Relaxed structures from a DFT study of MoF6 adsorbed on bare InP(110)

They can include metastable forms and reference structures, such as a clean host or a free molecule. Learned potentials proposed many of the starting structures, and made any amorphous part.

A slab (F6In30MoP30), relaxed in r2SCAN+rVV10 with the first 24 atoms held:
67
Lattice="12.4857 0 0 0 11.7716 0 0 0 30" pbc="T T F"
P 2.082 1.655 5
P 6.243 1.657 5.001
P 10.404 1.655 5
P 2.081 7.543 5.002
P 6.243 7.545 5.001
P 10.405 7.543 5.002
In 0 0.414 5.651
In 4.163 0.413 5.651
In 8.323 0.413 5.651
In 0 6.3 5.651
In 4.162 6.301 5.651
In 8.323 6.301 5.651
In 2.083 2.927 7.23
In 6.243 2.928 7.231
In 10.403 2.927 7.23
In 2.08 8.813 7.234
In 6.243 8.815 7.232
In 10.406 8.813 7.234
P 0 4.403 7.308
P 4.162 4.407 7.311
P 8.323 4.407 7.311
P 0 10.293 7.313
P 4.161 10.292 7.313
P 8.325 10.292 7.313
P 2.068 1.488 9.387
P 6.243 1.461 9.36
P 10.417 1.488 9.388
In 0 5.902 9.392
In 4.153 5.937 9.365
In 8.332 5.937 9.365
P 2.072 7.418 9.402
P 6.243 7.424 9.399
P 10.414 7.417 9.401
In 0 11.738 9.418
In 4.143 11.76 9.403
In 8.342 11.76 9.403
In 6.243 3.019 11.384
P 4.142 4.424 11.391
P 8.344 4.424 11.392
In 2.078 2.938 11.517
In 10.408 2.938 11.517
P 0 4.411 11.467
P 0 10.242 11.512
P 4.165 10.293 11.507
P 8.321 10.293 11.507
In 2.102 8.756 11.623
In 6.243 8.779 11.611
In 10.384 8.756 11.623
In 0 0.407 13.114
In 4.022 0.414 13.157
In 8.464 0.414 13.157
In 0 6.27 13.186
In 4.228 6.125 13.259
In 8.258 6.125 13.259
P 6.243 1.591 13.529
P 2.025 1.724 13.798
P 10.46 1.724 13.798
P 2.124 7.44 13.823
P 10.362 7.44 13.823
P 6.243 7.517 13.808
F 4.931 4.084 14.451
F 7.56 4.084 14.454
Mo 6.245 3.283 15.665
F 4.781 2.172 15.892
F 7.705 2.167 15.889
F 6.243 5.058 16.18
F 6.246 3.075 17.501

A slab (F6In30MoP30), relaxed in r2SCAN+rVV10 with the first 24 atoms held:
67
Lattice="12.4857 0 0 0 11.7716 0 0 0 30" pbc="T T F"
P 2.082 1.655 5
P 6.243 1.657 5.001
P 10.404 1.655 5
P 2.081 7.543 5.002
P 6.243 7.545 5.001
P 10.405 7.543 5.002
In 0 0.414 5.651
In 4.163 0.413 5.651
In 8.323 0.413 5.651
In 0 6.3 5.651
In 4.162 6.301 5.651
In 8.323 6.301 5.651
In 2.083 2.927 7.23
In 6.243 2.928 7.231
In 10.403 2.927 7.23
In 2.08 8.813 7.234
In 6.243 8.815 7.232
In 10.406 8.813 7.234
P 0 4.403 7.308
P 4.162 4.407 7.311
P 8.323 4.407 7.311
P 0 10.293 7.313
P 4.161 10.292 7.313
P 8.325 10.292 7.313
In -0.001 0.003 9.405
In 4.153 0.023 9.401
In 8.329 0.028 9.373
P 2.072 1.512 9.392
P 6.242 1.517 9.382
P 10.408 1.512 9.389
In 0.012 5.866 9.405
In 4.136 5.894 9.382
In 8.349 5.895 9.389
P 2.072 7.403 9.408
P 6.241 7.357 9.359
P 10.426 7.386 9.393
P 4.151 4.375 11.443
In 6.213 8.887 11.405
P 8.332 10.297 11.418
P 12.482 4.341 11.471
P 8.327 4.408 11.468
In 10.406 8.823 11.534
P 0.003 10.297 11.495
P 4.157 10.365 11.496
In 2.092 2.842 11.608
In 6.248 2.901 11.56
In 10.386 2.868 11.588
In 2.101 8.843 11.565
In 3.946 6.219 13.111
In 12.431 6.239 13.102
In 8.254 0.326 13.203
In 0.006 0.401 13.201
In 8.462 6.238 13.177
In 4.244 0.287 13.44
P 6.204 7.359 13.521
P 2.103 1.609 13.845
P 10.37 1.591 13.806
P 6.277 1.739 13.786
P 1.973 7.53 13.799
P 10.431 7.585 13.811
F 4.365 9.092 14.12
F 6.983 10.092 14.19
F 4.876 10.956 15.34
Mo 5.79 9.163 15.394
F 6.867 7.833 16.137
F 4.496 8.574 16.546
F 6.747 10.149 16.632

A slab (F6In30MoP30), relaxed in r2SCAN+rVV10 with the first 24 atoms held:
67
Lattice="12.4857 0 0 0 11.7716 0 0 0 30" pbc="T T F"
P 2.082 1.655 5
P 6.243 1.657 5.001
P 10.404 1.655 5
P 2.081 7.543 5.002
P 6.243 7.545 5.001
P 10.405 7.543 5.002
In 0 0.414 5.651
In 4.163 0.413 5.651
In 8.323 0.413 5.651
In 0 6.3 5.651
In 4.162 6.301 5.651
In 8.323 6.301 5.651
In 2.083 2.927 7.23
In 6.243 2.928 7.231
In 10.403 2.927 7.23
In 2.08 8.813 7.234
In 6.243 8.815 7.232
In 10.406 8.813 7.234
P 0 4.403 7.308
P 4.162 4.407 7.311
P 8.323 4.407 7.311
P 0 10.293 7.313
P 4.161 10.292 7.313
P 8.325 10.292 7.313
In 4.168 0.002 9.403
In 8.324 0.001 9.4
In 12.48 0.003 9.403
P 2.081 1.495 9.367
P 6.246 1.503 9.389
P 10.402 1.503 9.389
In 4.178 5.908 9.379
In 8.323 5.884 9.402
In 12.47 5.905 9.376
P 2.08 7.384 9.38
P 6.253 7.404 9.396
P 10.395 7.402 9.397
P 4.181 4.391 11.429
P 12.467 4.39 11.428
In 2.082 2.938 11.492
P 8.324 4.381 11.476
In 2.081 8.83 11.519
P 0.006 10.309 11.491
P 4.156 10.309 11.491
P 8.324 10.294 11.488
In 6.244 2.885 11.571
In 10.403 2.885 11.571
In 6.235 8.826 11.557
In 10.414 8.826 11.557
In 4.223 6.258 13.105
In 8.324 6.285 13.123
In 12.425 6.258 13.104
In 0.045 0.37 13.244
In 4.117 0.37 13.243
In 8.324 0.407 13.173
P 2.081 1.762 13.722
P 2.081 7.434 13.664
P 6.23 1.634 13.807
P 10.417 1.635 13.807
P 6.253 7.539 13.787
P 10.396 7.538 13.787
F 0.785 10.673 15.087
F 3.361 10.663 15.083
F 2.066 8.706 16.305
Mo 2.076 10.536 16.487
F 2.083 0.599 16.674
F 0.701 10.43 17.684
F 3.452 10.417 17.68

A slab (F6In30MoP30), relaxed in r2SCAN+rVV10 with the first 24 atoms held:
67
Lattice="12.4857 0 0 0 11.7716 0 0 0 30" pbc="T T F"
P 2.082 1.655 5
P 6.243 1.657 5.001
P 10.404 1.655 5
P 2.081 7.543 5.002
P 6.243 7.545 5.001
P 10.405 7.543 5.002
In 0 0.414 5.651
In 4.163 0.413 5.651
In 8.323 0.413 5.651
In 0 6.3 5.651
In 4.162 6.301 5.651
In 8.323 6.301 5.651
In 2.083 2.927 7.23
In 6.243 2.928 7.231
In 10.403 2.927 7.23
In 2.08 8.813 7.234
In 6.243 8.815 7.232
In 10.406 8.813 7.234
P 0 4.403 7.308
P 4.162 4.407 7.311
P 8.323 4.407 7.311
P 0 10.293 7.313
P 4.161 10.292 7.313
P 8.325 10.292 7.313
In 4.17 0.002 9.412
In 12.477 0.003 9.412
P 2.081 1.492 9.362
P 6.253 1.492 9.382
P 10.394 1.492 9.382
In 4.191 5.913 9.369
In 8.323 5.878 9.408
In 12.457 5.91 9.366
P 2.08 7.371 9.366
P 6.259 7.411 9.405
P 10.389 7.409 9.405
In 8.324 11.756 9.411
P 4.191 4.353 11.386
P 12.456 4.353 11.385
In 2.08 8.908 11.426
In 2.08 2.9 11.508
P 8.324 4.369 11.478
P 4.164 10.343 11.522
P 8.324 10.299 11.52
P 12.484 10.344 11.521
In 6.255 2.842 11.578
In 10.393 2.841 11.578
In 6.226 8.842 11.561
In 10.422 8.842 11.561
In 4.397 6.153 13.09
In 12.249 6.153 13.089
In 8.323 6.265 13.126
In 8.325 0.415 13.221
P 2.08 7.162 13.317
In 0.081 0.352 13.371
In 4.083 0.353 13.369
P 6.226 1.638 13.824
P 10.423 1.637 13.824
P 2.082 1.822 13.75
P 6.281 7.558 13.821
P 10.366 7.558 13.82
F 0.633 10.715 15.01
F 3.522 10.725 15.015
F 2.086 8.687 15.788
Mo 2.077 10.423 16.391
F 2.063 0.463 16.595
F 0.748 10.109 17.637
F 3.403 10.129 17.645
